First-principles data

CuIn3P2S2 [P-4m2]
functional: HSE06
enthalpy of formation: -0.47 eV per atom

ZnAlON [Pmc21]
functional: r²SCAN+rVV10
enthalpy of formation: -1.73 eV per atom

Ca2ZrO4 [Pbam]
functional: r²SCAN+rVV10
enthalpy of formation: -3.55 eV per atom

Bi2TiO5 [Cmc21]
functional: HSEsol
enthalpy of formation: -1.98 eV per atom

SrSmAlO4 [I4mm]
functional: r2SCAN
enthalpy of formation: -3.44 eV per atom

LaPd2Si [Cmcm]
functional: r2SCAN
enthalpy of formation: -0.94 eV per atom

PdAg7 [Fm-3m]
functional: r2SCAN
enthalpy of formation: -0.04 eV per atom

Hf2NbTc3 [P4/mmm]
functional: r²SCAN+rVV10
enthalpy of formation: -0.50 eV per atom

BaPd2In2 [P4/nmm]
functional: r2SCAN
enthalpy of formation: -0.68 eV per atom

NiPd2Te2 [Ibam]
functional: r2SCAN
enthalpy of formation: -0.30 eV per atom

Pr2Pd4P3 [I-4m2]
functional: r2SCAN
enthalpy of formation: -1.15 eV per atom

V3Al2B2 [Cmmm]
functional: r2SCAN
enthalpy of formation: -0.55 eV per atom

TiFe14Al [Cmmm]
functional: r2SCAN
enthalpy of formation: -0.08 eV per atom

FeAs4 [C2/m]
functional: r2SCAN
enthalpy of formation: -0.07 eV per atom

Rb2NaCrCl6 [Fm-3m]
functional: HSE06
enthalpy of formation: -1.84 eV per atom

ThRh2In2 [Cmc21]
functional: r2SCAN
enthalpy of formation: -0.72 eV per atom